Relaxed structures from a DFT study of Be on Si's site next to Mg on Si's site in SiC (P63mc)

They can include metastable forms and reference structures, such as a clean host or a free molecule. Learned potentials proposed many of the starting structures, and made any amorphous part.

A periodic cell (BeC80MgSi78, charge -2), relaxed in HSE06:
160
Lattice="-6.1558 10.6622 0 7.6948 -2.6655 -10.0772 -12.3116 -5.3311 0" pbc="T T T"
Si 0.014 5.303 -10.058
Si 3.055 5.33 -10.066
Si 1.532 7.962 -10.066
C -6.155 -5.332 -8.193
C -3.079 -5.335 -8.204
C -7.693 -2.667 -8.189
C -4.625 -2.661 -8.209
C -1.537 -2.668 -8.2
C 1.541 -2.669 -8.193
C 4.624 -2.669 -8.197
C -9.217 -0.01 -8.161
C -6.155 0 -8.191
C -3.074 -0.001 -8.194
C 0.001 0 -8.191
C 3.081 -0.004 -8.19
C -10.771 2.681 -8.165
C -7.696 2.665 -8.192
C -4.617 2.663 -8.191
C -1.549 2.664 -8.191
C 1.55 2.662 -8.187
C -6.156 5.328 -8.194
C -3.081 5.324 -8.195
C -0.019 5.323 -8.151
Si -4.618 -6.218 -7.556
Si -6.161 -3.556 -7.568
Si -3.09 -3.555 -7.598
Si 0.004 -3.56 -7.555
Si -7.693 -0.892 -7.55
Si -4.617 -0.886 -7.568
Si -1.536 -0.892 -7.558
Si 1.54 -0.891 -7.554
Si 4.618 -0.894 -7.562
Si -9.236 1.774 -7.556
Si -6.158 1.778 -7.561
Si -3.074 1.776 -7.558
Si 0.002 1.787 -7.569
Si 3.076 1.775 -7.558
Si -7.694 4.443 -7.56
Si -4.616 4.441 -7.554
Si 1.538 4.441 -7.556
Si -3.067 7.1 -7.568
Si 0.006 7.102 -7.552
Si -1.542 4.435 -7.545
C -7.695 -6.223 -5.666
C -9.236 -3.56 -5.662
C -6.169 -3.555 -5.672
C -3.119 -3.558 -5.727
C -10.768 -0.89 -5.657
C -7.691 -0.891 -5.654
C -4.622 -0.887 -5.671
C -1.543 -0.909 -5.661
C 1.538 -0.898 -5.667
C -12.301 1.781 -5.655
C -9.227 1.783 -5.658
C -6.156 1.781 -5.664
C -3.077 1.765 -5.661
C -0.002 1.781 -5.689
C -4.615 4.438 -5.667
C -1.539 4.434 -5.654
C -10.775 4.452 -5.664
C -7.695 4.453 -5.666
C -6.155 7.099 -5.668
C -3.058 7.093 -5.694
Si -4.637 -2.664 -5.054
Si -1.571 -2.715 -5.076
Si -9.232 5.357 -5.063
Si -6.161 -5.33 -5.04
Si -7.706 -2.669 -5.038
Si -12.309 -0.001 -5.04
Si -9.232 0.004 -5.04
Si -6.158 0.005 -5.039
Si -3.075 -0.014 -5.036
Si -0.002 0.003 -5.029
Si 3.069 -0.01 -5.036
Si -10.764 2.677 -5.039
Si -7.692 2.68 -5.037
Si -4.611 2.665 -5.034
Si -1.535 2.658 -5.035
Si 1.532 2.66 -5.041
Si -6.152 5.333 -4.992
Si -3.073 5.326 -5.032
Si -4.595 7.976 -5.026
Si -1.536 7.99 -5.038
C -9.243 -5.342 -3.152
C -10.77 -2.659 -3.151
C -7.718 -2.665 -3.15
C -4.692 -2.651 -3.164
C -0.025 0.105 -3.21
C -7.679 2.69 -3.151
C -12.323 5.34 -3.151
C -9.276 5.419 -3.204
C -8.022 7.694 -3.248
C -4.472 7.892 -3.217
C -12.293 0.01 -3.15
C -9.225 0.014 -3.15
C -6.164 0.012 -3.15
C -3.076 -0.028 -3.149
C -4.604 2.647 -3.147
C -13.813 2.668 -3.149
C -10.738 2.708 -3.149
C -1.545 2.669 -3.148
C -6.115 5.314 -3.144
C -3.045 5.303 -3.148
Si -10.807 -4.463 -2.536
Si -7.717 -4.447 -2.521
Si -12.312 -1.779 -2.528
Si -9.247 -1.77 -2.524
Si -6.196 -1.762 -2.52
Si -3.134 -1.818 -2.513
Si -13.844 0.888 -2.528
Si -10.756 0.911 -2.524
Si -7.693 0.914 -2.521
Si -4.609 0.88 -2.519
Si -1.521 0.88 -2.533
Si -15.397 3.52 -2.537
Si -3.068 3.549 -2.524
Si -12.298 3.564 -2.523
Si -9.181 3.621 -2.514
Si -6.132 3.588 -2.522
Si -4.598 6.204 -2.54
Si -10.79 6.253 -2.522
Mg -6.193 8.776 -2.506
Be -7.507 6.228 -2.407
C -10.782 -4.452 -0.631
C -12.312 -1.777 -0.631
C -9.238 -1.776 -0.629
C -6.164 -1.775 -0.626
C -13.849 0.89 -0.631
C -10.768 0.897 -0.63
C -7.693 0.896 -0.628
C -4.614 0.884 -0.624
C -1.536 0.884 -0.628
C -15.393 3.548 -0.627
C -12.308 3.557 -0.626
C -9.224 3.57 -0.628
C -6.146 3.552 -0.622
C -3.074 3.551 -0.624
C -13.855 6.219 -0.626
C -10.774 6.224 -0.631
C -7.682 6.216 -0.591
C -4.608 6.218 -0.626
C -9.238 8.875 -0.623
C -6.17 8.871 -0.442
Si -10.778 -2.68 -0.016
Si -7.7 -2.667 -0.004
Si -12.315 0.004 -0.018
Si -9.23 0.003 -0.009
Si -6.155 0.002 -0.002
Si -3.068 -0.009 -0.011
Si -13.858 2.668 -0.009
Si -10.763 2.678 -0.009
Si -7.685 2.678 -0.005
Si -4.615 2.666 -0.004
Si -1.539 2.656 -0.009
Si -15.401 5.322 -0.013
Si -12.309 5.335 -0.005
Si -6.166 5.347 -0.015
Si -3.085 5.335 -0.008
Si -9.199 5.36 -0.015
Si -10.772 7.994 -0.003

A periodic cell (BeC80MgSi78, charge -3, net moment 1 μB), relaxed in HSE06:
160
Lattice="-6.1558 10.6622 0 7.6948 -2.6655 -10.0772 -12.3116 -5.3311 0" pbc="T T T"
Be -6.2 0.037 -10.037
C -6.156 -5.326 -8.191
C -3.077 -5.327 -8.188
C -7.692 -2.659 -8.189
C -4.616 -2.657 -8.189
C -1.536 -2.663 -8.186
C 1.537 -2.668 -8.192
C 4.613 -2.663 -8.189
C -9.235 0.002 -8.193
C -6.161 0.011 -8.159
C -3.075 0.002 -8.184
C 0 0.001 -8.188
C 3.077 0.001 -8.189
C -10.778 2.666 -8.189
C -7.697 2.667 -8.192
C -1.537 2.664 -8.185
C 1.544 2.666 -8.188
C -6.155 5.328 -8.19
C -3.081 5.325 -8.189
C -0.003 5.329 -8.188
C -4.62 2.655 -8.003
Si -4.616 -6.217 -7.563
Si -0.003 -3.566 -7.562
Si -6.153 -3.542 -7.563
Si -3.084 -3.547 -7.565
Si -7.662 -0.861 -7.577
Si -4.651 -0.859 -7.579
Si -1.549 -0.884 -7.558
Si 1.537 -0.891 -7.563
Si 4.619 -0.885 -7.56
Si -9.221 1.778 -7.572
Si -0.002 1.782 -7.561
Si 3.087 1.786 -7.563
Si -7.689 4.431 -7.567
Si -1.545 4.437 -7.56
Si 1.548 4.448 -7.565
Si -3.082 7.097 -7.565
Si -0.001 7.106 -7.563
Si -6.147 1.756 -7.55
Si -3.097 1.784 -7.54
Si -4.62 4.413 -7.545
C -7.694 -6.217 -5.669
C -9.233 -3.555 -5.668
C -6.154 -3.555 -5.664
C -3.078 -3.554 -5.666
C -10.774 -0.889 -5.666
C -7.702 -0.892 -5.664
C -4.611 -0.886 -5.66
C -1.537 -0.891 -5.659
C 1.536 -0.891 -5.67
C -12.314 1.777 -5.671
C -9.232 1.774 -5.673
C 0.005 1.777 -5.661
C -10.774 4.443 -5.668
C -7.691 4.441 -5.665
C -1.54 4.442 -5.659
C -6.159 7.108 -5.663
C -3.082 7.108 -5.673
C -6.174 1.774 -5.628
C -3.056 1.766 -5.632
C -4.616 4.464 -5.638
Si -10.765 2.661 -5.053
Si -4.62 2.665 -5.054
Si -6.156 -5.331 -5.023
Si -10.768 -2.665 -5.037
Si -7.694 -2.659 -5.044
Si -4.617 -2.656 -5.043
Si -1.541 -2.668 -5.037
Si -9.229 -0.002 -5.044
Si -6.16 0 -5.043
Si -3.078 -0.003 -5.03
Si 0 -0.001 -5.037
Si 3.075 -0.003 -5.04
Si -7.694 2.661 -5.033
Si -1.536 2.664 -5.028
Si -9.229 5.327 -5.044
Si -6.154 5.332 -5.032
Si -3.08 5.336 -5.029
Si 0 5.332 -5.037
Si -4.618 7.994 -5.037
Si -1.546 7.996 -5.044
C -9.245 -5.338 -3.173
C -7.693 -2.661 -3.167
C -4.618 -2.664 -3.162
C -12.307 0.006 -3.154
C -9.23 0 -3.154
C -13.866 2.66 -3.181
C -10.759 2.657 -3.183
C -9.227 5.324 -3.166
C -4.619 7.995 -3.155
C -10.77 -2.664 -3.148
C -6.155 -0.005 -3.145
C -3.077 -0.003 -3.14
C -0.004 0 -3.15
C -7.697 2.667 -3.142
C -4.612 2.667 -3.148
C -1.532 2.672 -3.14
C -12.315 5.326 -3.133
C -6.156 5.332 -3.144
C -3.072 5.336 -3.148
C -7.699 7.994 -3.147
Si -10.769 -4.447 -2.508
Si -7.725 -4.436 -2.503
Si -12.306 -1.766 -2.508
Si -9.226 -1.777 -2.513
Si -6.157 -1.786 -2.519
Si -3.085 -1.781 -2.509
Si -13.846 0.905 -2.486
Si -10.768 0.892 -2.52
Si -7.693 0.887 -2.519
Si -4.619 0.889 -2.519
Si -1.54 0.892 -2.513
Si -12.317 3.513 -2.53
Si -15.384 3.555 -2.482
Si -9.24 3.554 -2.52
Si -6.153 3.554 -2.518
Si -3.077 3.563 -2.513
Si -10.757 6.221 -2.501
Si -7.697 6.214 -2.51
Si -4.611 6.223 -2.514
Si -6.155 8.882 -2.512
C -12.335 3.268 -0.718
C -14.029 6.307 -0.698
C -10.633 6.281 -0.685
C -10.819 -4.434 -0.619
C -12.307 -1.767 -0.618
C -9.243 -1.75 -0.621
C -6.159 -1.785 -0.626
C -13.838 0.875 -0.639
C -10.753 0.872 -0.626
C -7.69 0.89 -0.622
C -4.623 0.89 -0.622
C -1.552 0.901 -0.621
C -15.417 3.576 -0.636
C -9.227 3.554 -0.625
C -6.151 3.556 -0.622
C -3.082 3.561 -0.619
C -7.662 6.214 -0.618
C -4.604 6.226 -0.624
C -9.232 8.907 -0.617
C -6.17 8.884 -0.621
Si -10.776 -2.663 -0.006
Si -7.718 -2.687 -0.018
Si -13.849 -2.65 -0.006
Si -15.354 0.038 -0.009
Si -12.331 0.033 -0.011
Si -9.234 0.002 -0.001
Si -6.158 -0.013 -0.006
Si -3.08 0.008 -0.002
Si -0.015 0.002 -0.005
Si -10.778 2.65 -0.004
Si -16.893 2.691 -0.016
Si -7.695 2.67 -0.004
Si -4.613 2.67 -0.003
Si -15.405 5.319 -0.028
Mg -12.369 5.275 -0.011
Si -9.232 5.347 -0.013
Si -6.132 5.34 -0.003
Si -10.766 7.97 -0.015
Si -7.697 7.995 -0.005
